DFT results

MgRu₂Ta (#225) by GGA-PBEsol -> bulk modulus 217 GPa
AlBCo (#129) by GGA-PBEsol -> bulk modulus 201 GPa
CoRh₅ (#123) by PET-OMat-S (machine-learned potential) -> bulk modulus 196 GPa
Ba₂BiCaNa₃P₂ (#38) by PET-MAD-S 1.6 (machine-learned potential) -> bulk modulus 34 GPa
V2Ru (P-3m1) by GGA-PBEsol -> bulk modulus 258 GPa
AsAuSr₂ (#166) by GGA-PBEsol -> bulk modulus 31 GPa
AgCuN₂Ti₄Zr₂ (#139) by HSE -> bulk modulus 175 GPa
Al₅Ni₄Ta (#123) by GGA-PBEsol -> bulk modulus 172 GPa
In₂LiSbTe₂ (#119) by PET-OMAD-S (machine-learned potential) -> bulk modulus 28 GPa
Ga3AlP3Sb (R3m) by PET-OMAD-S (machine-learned potential) -> bulk modulus 70 GPa
Cd3ZnS2Te2 (R3m) by Stillinger-Weber (force field) -> bulk modulus 54 GPa
Ag₂CdPt (#99) by MACE-MPA-0 (machine-learned potential) -> bulk modulus 97 GPa
body-centered cubic niobium by GGA-PBEsol -> bulk modulus 181 GPa [expt.: bulk modulus 170.2 GPa (bcc)]
BaMg2Zn (R3m) by GGA-PBEsol -> bulk modulus 25 GPa
Ga₅InN₇Sc (#160) by GGA-PBEsol -> bulk modulus 169 GPa
CGe₂LaMo₂ (#123) by GGA-PBEsol -> bulk modulus 170 GPa
Al₃Cu₃S₅Se (#157) by SevenNet-0 (machine-learned potential) -> bulk modulus 70 GPa
AgAlHfPd (#216) by GGA-PBEsol -> bulk modulus 154 GPa
BrHTeZr (#160) by SevenNet-0+D3(BJ) (machine-learned potential) -> bulk modulus 34 GPa
CrMo₃Ru₂ (#166) by HSE12s -> bulk modulus 283 GPa
Sr3ZrAl2O9 (P-3m1) by GGA-PBEsol -> bulk modulus 158 GPa
Ir₂Mg₂Y (#139) by GGA-PBEsol -> bulk modulus 105 GPa
CuPtSr (#187) by PET-OMAD-S (machine-learned potential) -> bulk modulus 75 GPa
Br₂HTl (#140) by MACE-MPA-0 (machine-learned potential) -> bulk modulus 15 GPa
As₅Ga₆P (#21) by GFN1-xTB (tight binding) -> bulk modulus 58 GPa
magnesium sulfide (#59) by GGA-PBEsol -> bulk modulus 42 GPa [expt.: MgS (Fm-3m): bulk modulus 78.9 GPa]
O₈P₂SnSr (#147) by HISS+SOC -> bulk modulus 51 GPa
Au₃Nb₂V₂ (#156) by GGA-PBEsol (remark: not the ground state) -> bulk modulus 170 GPa
CuW₅ (#65) by GGA-PBEsol -> bulk modulus 286 GPa
C₂InV₃ (#194) by GGA-PBEsol -> bulk modulus 198 GPa
Al₃CoNb₃Si₂ (#189) by MACE-MPA-0 (machine-learned potential) -> bulk modulus 189 GPa
BrCl₂Na (#194) by GGA-PBEsol -> bulk modulus 15 GPa